Calculations on SiH3I(ads) → SiH3(ads) + I(ads) on the Mo(111) surface with harmonic transition-state theory on r²SCAN+rVV10//rev-vdW-DF2 (remark: the same calculation in rev-vdW-DF2 missed its lab check on barriers; it probably has a faster way to split; no saddle, as the path falls straight to the products; a reactant or product has no intact minimum) yield a common logarithm of the rate constant of the back reaction in s⁻¹ per site, at 300 °C and unit coverages of -9.6.